DFT-r2SCAN run on Y₂NiGe₃ (space group Pmm2) finished: maximum ρλ over the transport axes = 29.3 ×10⁻¹⁶ Ω m²
DFT-r2SCAN run on ScTiAs (space group I4/mmm) finished: maximum ρλ over the transport axes = 31.8 ×10⁻¹⁶ Ω m²
DFT-r2SCAN run on ScCrRh6 (space group P4/mmm) finished: maximum ρλ over the transport axes = 12.8 ×10⁻¹⁶ Ω m²
DFT-r2SCAN run on ScZr₂TiN₄ (space group P2/m) finished: maximum ρλ over the transport axes = 10.3 ×10⁻¹⁶ Ω m²
DFT-r2SCAN run on BaSr2Au4 (space group I-42d) finished: maximum ρλ over the transport axes = 39.1 ×10⁻¹⁶ Ω m²
DFT-r2SCAN run on LaFeSi₂ (space group P1̄) finished: maximum ρλ over the transport axes = 51.3 ×10⁻¹⁶ Ω m²
DFT-r2SCAN run on Au2RhIn (space group P4/mmm) finished: maximum ρλ over the transport axes = 45.5 ×10⁻¹⁶ Ω m²
DFT-r2SCAN run on Ni₃Ir (space group Pnma) finished: maximum ρλ over the transport axes = 16.6 ×10⁻¹⁶ Ω m², degree of transport spin polarisation = 37 %
DFT-r2SCAN run on Sc8C4N (space group R-3m) finished: maximum ρλ over the transport axes = 94.0 ×10⁻¹⁶ Ω m², degree of transport spin polarisation = -47 %
DFT-r2SCAN run on Sr₅Mg₂Zn (space group Pbam) finished: maximum ρλ over the transport axes = 72.2 ×10⁻¹⁶ Ω m²
DFT-r2SCAN run on Mg2ZnAl (space group Amm2) finished: maximum ρλ over the transport axes = 13.3 ×10⁻¹⁶ Ω m²
DFT-r2SCAN run on Ca₃YAl₈ (space group R3m) finished: maximum ρλ over the transport axes = 16.9 ×10⁻¹⁶ Ω m²